monoclinic GaKSe2 (C2/c) | DD-PBE0 | computed largest Eg near the Fermi energy 4.035 eV | computed energy of the lowest unoccupied state relative to the highest occupied state 4.035 eV
tetragonal Cu2MoTi3 (P4/mmm) | DFT (PBEsol) | lattice parameter a 3.143 Å | c-axis length 8.780 Å | calculated density 7.020 g/cm³ | ⟨dNN⟩ 2.638 Å | average bond length from Mo to its 8 closest atoms 2.651 Å
hexagonal Bi2InPd6 (10-10) surface (P-62m), t_film = 6.5 Å | DFT (PBEsol) | WF 4.43 eV
orthorhombic AgLa2As (Cmcm) | MVS | near-Fermi-level density of states (DOS, window half-width ≈ 0.2 eV) 0.639 states/eV per atom
tetragonal In2Pd9Y (P4/mmm), neutral yttrium-on-indium antisite, periodic cell with 24 atoms | DFT (r2SCAN) | mean radial shift ⟨Δr⟩ of the defect's first neighbours (negative if inward) 0.033 Å | maximum atomic displacement in the host lattice 0.084 Å
monoclinic Pb2FeLiO6 (010) surface (C2/c), t_film = 7.9 Å | DFT (PBEsol) (remark: not the ground state) | near-Fermi-level density of states (DOS, window half-width ≈ 0.2 eV) 0.222 states/eV per atom | electron spin polarization in an energy window around EF 9.29 % | maximum local spin moment 2.870 μ_B
hexagonal WNb2HfN4 (P-6m2), neutral missing tungsten atom, periodic cell with 32 atoms | SOGGA11 | near-Fermi-level density of states (DOS, window half-width ≈ 0.4 eV) 0.303 states/eV per atom
ZnSr2PAs, (100) thin film, slab thickness of about 14 Å, indexed in the ordered cell, P atoms nearest the surface replaced with Sb | EV93 | near-Fermi-level density of states (DOS, window half-width ≈ 0.2 eV) 0.261 states/eV per atom
LaCN2F (P21/m), (110) surface, 9.4 Å film | r²SCAN+rVV10 | ionization energy 5.46 eV
orthorhombic Zr2Ni2Ge3 (Cmcm) | N12 (remark: doubtful: it includes the strain energy of another functional's geometry) | enthalpy of formation -0.80 eV per atom
rhombohedral TaZr3S8 (R-3m) | r²SCAN+D3(BJ) | near-Fermi-level density of states (DOS, window half-width ≈ 0.4 eV) 0.304 states/eV per atom
monoclinic BiSrO2Cl (010) surface (P2_1/m), t_film = 6.3 Å | hybrid DFT (HSE06) | ⟨dNN⟩ 2.299 Å | film thickness measured between the outermost atomic centers 4.248 Å | smallest interatomic separation 2.025 Å
monoclinic MoW4Ta2 (010) surface (Cm), t_film = 4.5 Å | vdW-DF-C09 | WF 4.41 eV
trigonal discandium carbide (Sc2C) (P-3m1), (11-20) facet, t_film = 11.5 Å | hybrid DFT (HSE06) | computed energy gap 0.00 eV
ErH3 (P-3c1) | DFT (PBEsol) | lattice parameter a 6.175 Å | c-axis length 6.401 Å
cubic Bi4SnCd3Cu4 (P-43m) | MACE-MPA-0 (machine-learned potential) | arithmetic mean of the Voigt and Reuss shear moduli 14.44 GPa | polycrystalline Young's modulus (Hill) 39.75 GPa | frequency of the highest optical mode at Γ in the computed cell 116.2 cm-1 | formation energy referenced to the F-43m phases of CuSnBi and CuCdBi -1.374 meV per atom | Poisson's ratio (Voigt–Reuss–Hill average) 0.376 | polycrystalline longitudinal elastic wave velocity vl 2.844 km/s